- trigonal In4NAs3 (P3m1), with the lattice vectors of In4NP3: PET-OMat-S (machine-learned potential) bulk elastic modulus 84 GPa
- AgNa2Cl3 (P-3m1): LDA bulk elastic modulus 41 GPa
- cubic VAg3 (Pm-3m): GGA-PBEsol bulk elastic modulus 116 GPa
- trigonal AuNi2InSb (P3m1): GGA-PBEsol bulk elastic modulus 131 GPa
- trigonal Ca2YSe3 (P-3m1), with the lattice vectors of Ca2YS3: HSE bulk elastic modulus 99 GPa
- Pd2PtCu5 (Cmmm): EAM (force field) bulk elastic modulus 124 GPa
- orthorhombic HfNb2Mo (Immm): MACE-MPA-0 (machine-learned potential) bulk elastic modulus 176 GPa
- trigonal SrCd2N2 (P-3m1): r²SCAN bulk elastic modulus 98 GPa
- WVSi4C6 (P3m1): SevenNet-0 (machine-learned potential) bulk elastic modulus 210 GPa
- rhombohedral In4Al3P4Bi3 (R3m): MACE-MPA-0 (machine-learned potential) bulk elastic modulus 56 GPa
- orthorhombic FeSc2Si2 (Immm): r²SCAN bulk elastic modulus 135 GPa
- hexagonal CaTl2Bi2 (P6_3/mmc): GGA-PBEsol bulk elastic modulus 30 GPa
- CoNi2Sb8 (P-1): MACE-MPA-0 (machine-learned potential) bulk elastic modulus 81 GPa
- MgRhCo2C (P4/mmm): SevenNet-0 (machine-learned potential) bulk elastic modulus 167 GPa
- trigonal Au2Pt7 (P-31m), with the lattice vectors of Ru2Pt7: GGA-PBEsol bulk elastic modulus 342 GPa
- tetragonal Sc2TiIn (P4/mmm), with the lattice vectors of Sc2ZrIn: GGA-PBEsol bulk elastic modulus 60 GPa